compound & space group & theory & result \\
\hline
NiDyGe & Pnma & r²SCAN & ΔSC (no 4f moments) 0.11 meV; London penetration depth λL without 4f magnetic moments 66 nm; superconducting ξ with 4f magnetism excluded 530 nm; electronic specific heat coefficient γ including electron-phonon enhancement 5.8 mJ/(K² mol of formula units); D(EF) including both spins 0.56 per eV per atom; Drude plasma energy 3.6 eV \\
GaNiNd & Pnma & r²SCAN & ΔSC (no 4f moments) 0.16 meV; relative variation of the superconducting energy gap with 4f local moments excluded 44 %; London penetration depth λL without 4f magnetic moments 89 nm; superconducting ξ with 4f magnetism excluded 260 nm; electronic specific heat coefficient γ including electron-phonon enhancement 6.3 mJ/(K² mol of formula units); D(EF) including both spins 0.58 per eV per atom \\
SmPdSb2 & P4/nmm & r²SCAN & ΔSC (no 4f moments) 0.57 meV; relative variation of the superconducting energy gap with 4f local moments excluded 41 %; London penetration depth λL without 4f magnetic moments 62 nm; superconducting ξ with 4f magnetism excluded 110 nm; electronic specific heat coefficient γ including electron-phonon enhancement 9.8 mJ/(K² mol of formula units); D(EF) including both spins 0.57 per eV per atom \\
Ru₄DyB₄ & I4₁/acd & GGA-PBEsol & ΔSC (no 4f moments) 1.0 meV; relative variation of the superconducting energy gap with 4f local moments excluded 32 %; London penetration depth λL without 4f magnetic moments 110 nm; superconducting ξ with 4f magnetism excluded 19 nm; electronic specific heat coefficient γ including electron-phonon enhancement 32 mJ/(K² mol of formula units); D(EF) including both spins 0.87 per eV per atom \\
SnRhSm & P6̄2m & r²SCAN & ΔSC (no 4f moments) 0.80 meV; relative variation of the superconducting energy gap with 4f local moments excluded 43 %; London penetration depth λL without 4f magnetic moments 82 nm; superconducting ξ with 4f magnetism excluded 44 nm; electronic specific heat coefficient γ including electron-phonon enhancement 12 mJ/(K² mol of formula units); D(EF) including both spins 0.93 per eV per atom \\
PrSi & Pnma & r²SCAN & ΔSC (no 4f moments) 0.044 meV; London penetration depth λL without 4f magnetic moments 73 nm; superconducting ξ with 4f magnetism excluded 1300 nm; electronic specific heat coefficient γ including electron-phonon enhancement 4.3 mJ/(K² mol of formula units); D(EF) including both spins 0.65 per eV per atom; Drude plasma energy 3.2 eV \\
TmNiGe3 & Cmmm & r²SCAN & ΔSC (no 4f moments) 0.14 meV; relative variation of the superconducting energy gap with 4f local moments excluded 100 %; London penetration depth λL without 4f magnetic moments 57 nm; superconducting ξ with 4f magnetism excluded 730 nm; electronic specific heat coefficient γ including electron-phonon enhancement 4.2 mJ/(K² mol of formula units); D(EF) including both spins 0.24 per eV per atom \\
Dy₄Sb₃ & I4̄3d & r²SCAN & ΔSC (no 4f moments) 0.21 meV; relative variation of the superconducting energy gap with 4f local moments excluded 30 %; London penetration depth λL without 4f magnetic moments 100 nm; superconducting ξ with 4f magnetism excluded 160 nm; electronic specific heat coefficient γ including electron-phonon enhancement 25 mJ/(K² mol of formula units); D(EF) including both spins 0.95 per eV per atom \\
RuTbSi & Pnma & r²SCAN & ΔSC (no 4f moments) 0.33 meV; relative variation of the superconducting energy gap with 4f local moments excluded 27 %; London penetration depth λL without 4f magnetic moments 85 nm; superconducting ξ with 4f magnetism excluded 110 nm; electronic specific heat coefficient γ including electron-phonon enhancement 8.8 mJ/(K² mol of formula units); D(EF) including both spins 0.80 per eV per atom \\
NiTbGe₃ & Cmmm & r²SCAN & ΔSC (no 4f moments) 0.070 meV; London penetration depth λL without 4f magnetic moments 57 nm; superconducting ξ with 4f magnetism excluded 1500 nm; electronic specific heat coefficient γ including electron-phonon enhancement 4.0 mJ/(K² mol of formula units); D(EF) including both spins 0.24 per eV per atom; Drude plasma energy 4.2 eV \\
Pd₂DySi₂ & I4/mmm & r²SCAN & ΔSC (no 4f moments) 0.037 meV; London penetration depth λL without 4f magnetic moments 41 nm; superconducting ξ with 4f magnetism excluded 2900 nm; electronic specific heat coefficient γ including electron-phonon enhancement 6.7 mJ/(K² mol of formula units); D(EF) including both spins 0.41 per eV per atom; Drude plasma energy 5.6 eV \\
Ni₄Pr₃Ge₄ & Immm & r²SCAN & ΔSC (no 4f moments) 0.42 meV; relative variation of the superconducting energy gap with 4f local moments excluded 71 %; London penetration depth λL without 4f magnetic moments 69 nm; superconducting ξ with 4f magnetism excluded 110 nm; electronic specific heat coefficient γ including electron-phonon enhancement 32 mJ/(K² mol of formula units); D(EF) including both spins 0.75 per eV per atom \\
Tl₃Nd & Pm3̄m & r²SCAN & ΔSC (no 4f moments) 0.16 meV; relative variation of the superconducting energy gap with 4f local moments excluded 18 %; London penetration depth λL without 4f magnetic moments 41 nm; superconducting ξ with 4f magnetism excluded 740 nm; electronic specific heat coefficient γ including electron-phonon enhancement 7.1 mJ/(K² mol of formula units); D(EF) including both spins 0.48 per eV per atom \\
L21 SnPd₂Tm & - & r²SCAN & ΔSC (no 4f moments) 0.64 meV; relative variation of the superconducting energy gap with 4f local moments excluded 53 %; London penetration depth λL without 4f magnetic moments 58 nm; superconducting ξ with 4f magnetism excluded 100 nm; electronic specific heat coefficient γ including electron-phonon enhancement 7.8 mJ/(K² mol of formula units); D(EF) including both spins 0.42 per eV per atom \\